Computed values

| crystal | symmetry | case | method | remark | result |
|---|---|---|---|---|---|
| bare Ir(111) | - | C atom (in C2H6Al; bonded to 3 H and Al, and to Ir of the surface) of the adsorbed product of the step AlHMe2 → AlMe2* + H*, coverage 0.98 per nm² | r2SCAN on r2SCAN+rVV10 geometries | the product may have lower forms | ground-state Bader charge of C -0.42 e; Bader charge on C in the core-hole state, including the charge of the hole -1.21 e; core-hole-induced increase in the adsorbate's Bader electron count (overestimates CT) 0.67 |
| zinc-blende gallium(III) arsenide | F-43m, no. 216 | gallium antisite on the arsenic site complexed with copper substituting for gallium, charge state -2 | DFT-r2SCAN | such values missed their lab check; one k-point can split like atoms by about 0.3 eV | initial-state As 3d core-level shift (CLS) in binding energy vs. pristine bulk, mean over 3 atoms 2.9 Å from the defect centre -0.73 eV; initial-state As 3d core-level shift (CLS) in binding energy vs. pristine bulk, mean over 3 atoms 5.1 Å from the defect centre -0.40 eV |
| Si0.5Ge0.5(100)-2×1 with one H saturating the dangling bond of each dimer atom | - | etch step (*Ge)2(*SiH)Ge• + CH3F(g) → (*Ge)2(*SiH)GeF + CH3(g) (the dangling bond taking F from CH3F), 1.22 nm² supercell | r2SCAN+rVV10 | one random arrangement of the alloy | Ge-F distance at the transition state (a bond that the reaction forms) 2.04 Å; scissile F–C bond length in the transition structure 1.76 Å; TS imag. freq. (lower limit) 655 cm^-1 |
| α-cristobalite SiO2(101) with 4.9 single silanols per nm² | - | etch step (*O)SiF3 + HF(g) + NH3(g) → *OH + NH3(g) + SiF4(g) (HF breaking the last Si-O back bond, with NH3 as the proton's relay), 1.63 nm² cell | transition-state theory on r2SCAN+rVV10 | this method missed its lab check on barriers; a barrierless path may exist; a higher saddle may lie on the way; a lower path may exist; a proton is already shared or passed in the adsorbed state; the products lie above the transition state; the saddle covers only a later part of the step | log10 of the forward rate constant (s⁻¹) at 25 °C, starting from the adsorbed reactant 2.8; log10 of the forward rate constant (s⁻¹) at 250 °C, starting from the adsorbed reactant 7.5; log10 of the forward rate constant (s⁻¹) at 600 °C, starting from the adsorbed reactant 10.1 |
| Ta_3 cluster on uncovered β-Si3N4(0001) | - | most stable structure located, not reacted with the substrate | rev-vdW-DF2 | the same calculation in r2SCAN+rVV10 missed its lab check; the intact adatom is only metastable; rests on an intact structure that is metastable against reacting with the surface; the surface is metastable, as it has a lower form | energy gain per atom on clustering of isolated adatoms (positive if clustering is favourable) -0.64 eV |
| monoclinic HfO2 | P21/c | Ca on Hf's site next to S on O's site, charge +2, at a 3-fold site of O, C1 symmetry | DFT-r2SCAN | - | average distance between the defect S atom and 2 neighboring O atoms 1.648 Å; total spin magnetic moment 0 μB |
| isolated ZnO(10-10) slab of 6 cation planes built from the P6_3mc wurtzite phase | - | 2×1 cell, bare, Ga–N codoped (1 Ga for Zn, 1 N for O) per 34 Å² cell, dopants in the outermost cation layer | r2SCAN+rVV10 | this method missed its lab check | Ga dopant segregation energy referenced to the mid-film position, negative for favorable segregation -0.735 eV per Ga |
| interstitial H near the interface of HfO2 on Si(001) | - | 0.2 Å into the Si from interface 1, the upper (001) face of Si against HfO2, bonded to 1 O at charge +1, bonded to 2 Hf at charge -1, Fermi level at the VBM of Si, against H2 molecules | DFT-r2SCAN | one site in one model; its depth differs with its charge; not checked against measurements | E^f (q = +1) -0.81 eV; E^f (q = -1) 1.38 eV |
| Si(111) capped by a monolayer of F, one on each topmost Si | - | etch step (*Si)3SiF + NF3(g) → (*Si)2SiF2 + *Si(NF2) (NF3 breaking the Si-Si back bond), surface unit cell of 1.15 nm² | r2SCAN+rVV10 | - | zero-point vibrational energy correction to the adsorption energy before reaction 0.02 eV |
| bulk InSb (F-43m) in which 6.25% of the antimony sites are occupied by tellurium (impurity density 9.0×10²⁰ cm⁻³) | - | ordered neutral dopants, r2SCAN+rVV10 lattice parameters of the pristine host, spin-orbit coupling neglected | TASK on r2SCAN geometries | not checked against measurements; the sampled k-points may miss some valleys | Fermi level position with respect to the conduction band edge (E_F − E_c) 1.124 eV |
| the gas-phase oxidative addition Rh(hfac)(CO)2 + Si2H6 → Rh(SiH3)2(hfac)(CO)2 | - | hfac: hexafluoroacetylacetonate | ωB97X-D3(BJ) | - | reaction entropy change ΔS at 298 K and a pressure of 1 bar -165.1 J/(mol K); ZPE contribution to the enthalpy of reaction 5.2 kJ mol⁻¹ |
| vanadium disilicide | P6_222, no. 180 | unsupported (10-11) film with a thickness of 0.74 nm, made, atomic layers: 16, termination: Si on both faces, as-cut spacing to next Si layer: 0.60 Å | DFT-r2SCAN | not checked against measurements; magnetic here, unlike the bulk, perhaps spuriously | excess energy with respect to bulk at 0 K with diamond-cubic silicon as the reference for surplus atoms 0.465 eV per atom; E_excess/A_nominal at 0 K (surplus atoms vs. diamond Si) 2.21 J/m2 |